Calculated properties

In substituting for Al in Co2Al2Si (P-3m1) (1 in 12) was studied in r²SCAN+rVV10, where its energy of substitution equals 1.23 eV.
InGa<sub>5</sub>NP<sub>4</sub>As (R3) was studied in r²SCAN+D3(BJ)-ATM, where its hole effective mass (harmonic mean over directions) equals 0.251 m0 and its mixing energy relative to In<sub>6</sub>NP<sub>4</sub>As and Ga<sub>6</sub>NP<sub>4</sub>As in the R3 structure equals 2.941 meV per atom.
Within HISS, the (10-11) face of La<sub>4</sub>ZnAl<sub>2</sub> (R-3m) (d<sub>slab</sub> = 4.5 Å) is found to have a workfunction of 2.47 eV.
The (100) surface of Ti2IrGe2 (C2/m) (8.7 Å film) was studied in DFT (PBEsol), where its DOS near E<sub>F</sub> (about ±0.2 eV) equals 0.812 states/eV per atom.
Within r2SCAN meta-GGA, a neutral V<sub>In</sub> center (site 4 of 4) in In<sub>4</sub>GaAl<sub>3</sub>N<sub>8</sub> (Cm) (cell size N<sub>atoms</sub> = 32) is found to have a net μ<sub>spin</sub> per cell of 3 μ_B and a largest atomic spin magnetic moment of 0.664 μ_B.
BaCa2MgSe4 (Cmcm) was studied in SevenNet-l3i5 (machine-learned potential), where its bulk modulus B equals 42 GPa.
A neutral V<sub>Pt</sub> center in Fe<sub>3</sub>PtNi<sub>4</sub> (I4/mmm) (cell size N<sub>atoms</sub> = 32) was studied in DFT (PBEsol), where its DOS near E<sub>F</sub> (about ±0.4 eV) equals 0.846 states/eV per atom, its spin polarisation of the electronic states near the Fermi level equals -51.63 %, its net μ<sub>spin</sub> per cell equals 44.87 μ_B and its largest atomic spin magnetic moment equals 2.878 μ_B.
Within DFT (PBEsol), a neutral V<sub>Ir</sub> center (5-fold site) in La<sub>2</sub>Ir<sub>3</sub>ZnGe<sub>4</sub> (C222) (30-atom supercell, elemental reference states) is found to have a formation energy of 1.34 eV.